Computed values

OH-terminated disordered RuO2 layer on Ru(0001) at 3.8 OH/nm², modelling native ruthenium oxide, HfCl4 adsorbed on a full inhibitor layer of (dimethylamino)trimethylsilane (bound by SiMe3(NMe2) + H* → SiC3H9* + C2H7N; 2.5 per nm²), less one molecule per cell,, slab cell with a surface area of 1.57 nm² by r2SCAN+rVV10 (remark: not checked against measurements; one patch of a glass that a learned potential made) → non-dissociative adsorption energy (negative if bound) -2.49 eV
clean (111) facet of Cu, H2O adsorbed on a full inhibitor layer of iodoethane (bound by EtI → C2H5* + I*; 2.7 per nm²), slab cell with a surface area of 1.48 nm² by rev-vdW-DF2//r2SCAN+rVV10 (remark: r2SCAN+rVV10 missed its lab check on layers' densities and losses) → non-dissociative adsorption energy (negative if bound) -0.02 eV
clean (110) facet of W, WCl5 adsorbed on a full inhibitor layer of (dimethylamino)trimethylsilane (bound by SiMe3(NMe2) → SiC5H14N* + ½ H2; 2.0 per nm²), less one molecule per cell,, slab cell with a surface area of 1.48 nm² by optB88-vdW//r2SCAN+rVV10 (remark: not checked against measurements) → non-dissociative adsorption energy (negative if bound) -6.19 eV
hydroxylated monoclinic ZrO2(-111) with 4.5 bridging OH nm⁻², bis(ethylcyclopentadienyl)ruthenium adsorbed, slab cell with a surface area of 1.33 nm² by ωB97M-V//r2SCAN+rVV10 (remark: not checked against measurements) → non-dissociative adsorption energy (negative if bound) -1.19 eV
pristine C54-TiSi2(001), tetrakis(dimethylamido)hafnium adsorbed on a full inhibitor layer of trimethoxy(propyl)silane (bound by Si(nPr)(OMe)3 → SiC5H13O2* + CH3O*; 1.3 per nm²), less one molecule per cell,, slab cell with a surface area of 1.57 nm² by rev-vdW-DF2//r2SCAN+rVV10 (remark: not checked against measurements; the slab has a lower form) → non-dissociative adsorption energy (negative if bound) -3.20 eV
methylated a-SiO2 slab modeling SiOCH, bearing 2.8 Si-CH3 groups and 1.4 OH groups per nm², H2 adsorbed on a full inhibitor layer of (dimethylamino)trimethylsilane (bound by SiMe3(NMe2) + H* → SiC3H9* + C2H7N; 0.7 per nm²), slab cell with a surface area of 1.45 nm² by r2SCAN+rVV10 (remark: this method missed its lab check on layers' densities and losses; one patch of a glass that a learned potential made; the slab may have a lower form) → non-dissociative adsorption energy (negative if bound) -0.03 eV
amorphous HfO2 with 6.7 OH per nm², H2O adsorbed on a full inhibitor layer of butanethiol (bound by BuSH + OH* → C4H9S* + H2O; 3.3 per nm²), 1.19 nm² cell by rev-vdW-DF2//r2SCAN+rVV10 (remark: r2SCAN+rVV10 missed its lab check on layers' densities and losses; one patch of a glass that a learned potential made) → non-dissociative adsorption energy (negative if bound) -0.54 eV
a-Si3N4 with 4.3 NH2/nm² and 4.3 NH/nm², Mo(CO)6 adsorbed on a full inhibitor layer of hexafluoroacetylacetone (enol) (bound by Hhfac + NH2* → C5HO2F6* + NH3; 1.7 per nm²), less one molecule per cell,, slab cell with a surface area of 1.16 nm² by ωB97M-V//r2SCAN+rVV10 (remark: not checked against measurements; one patch of a glass that a learned potential made; the slab has a lower form) → non-dissociative adsorption energy (negative if bound) -0.79 eV